Computed values

With DFT (LDA), we obtain for gamma-molybdenum monocarbide an electronic DOS in a window of about ±0.2 eV centered on the Fermi energy of 0.208 states/eV per atom and an average Fermi velocity of 5.755 10⁵ m/s.
Calculations on tetragonal titanium hydride in I4/mmm (with the lattice vectors of ZrH<sub>2</sub>) with DFT-PBEsol yield an electronic DOS in a window of about ±0.2 eV centered on the Fermi energy of 0.403 states/eV per atom, an average Fermi velocity of 2.439 10⁵ m/s, a shear modulus (VRH average) of 31.01 GPa, a polycrystalline Young's modulus (Hill) of 76.00 GPa, an elastic modulus C<sub>11</sub> of 108.0 GPa and an elastic modulus C<sub>12</sub> of 23.46 GPa.
Calculations on tetragonal Ba<sub>2</sub>ZrSnSe<sub>6</sub> in P4/mmm with SCAN yield an electronic DOS in a window of about ±0.2 eV centered on the Fermi energy of 0.357 states/eV per atom.
With DFT-PBE, we obtain for tetragonal SiHfCN in P4/mmm an electronic DOS in a window of about ±0.2 eV centered on the Fermi energy of 0.156 states/eV per atom and an average Fermi velocity of 11.28 10⁵ m/s.
With DFT (LDA), we obtain for tau-manganese aluminum in P4/mmm an electronic DOS in a window of about ±0.2 eV centered on the Fermi energy of 0.527 states/eV per atom, an average Fermi velocity of 4.843 10⁵ m/s, a spin polarization around the Fermi energy of -40.38 %, a shear modulus (VRH average) of 93.80 GPa, a polycrystalline Young's modulus (Hill) of 234.1 GPa and an elastic modulus C<sub>11</sub> of 332.4 GPa.
Calculations on monoclinic TiMoRu<sub>3</sub>Co<sub>3</sub> in Pm with DFT-PBE yield an electronic DOS in a window of about ±0.2 eV centered on the Fermi energy of 1.199 states/eV per atom.
Calculations on rhombohedral NaMoO<sub>2</sub> in R-3m (+1.2% (0001) biaxial strain) with DFT-PBE yield an electronic DOS in a window of about ±0.2 eV centered on the Fermi energy of 0.301 states/eV per atom, an average Fermi velocity of 5.897 10⁵ m/s, a strain energy E<sub>s</sub> of 3.329 meV atom⁻¹ and an average in-plane stress (tensile positive) of 4.043 GPa.
Calculations on SbIn2Bi3 in P-6m2 (+3% biaxial strain in the (10-10) plane) with DFT-PBE (remark: doubtful: the k-mesh, or the interpolation on it, may be too coarse) yield an electronic DOS in a window of about ±0.2 eV centered on the Fermi energy of 0.615 states/eV per atom.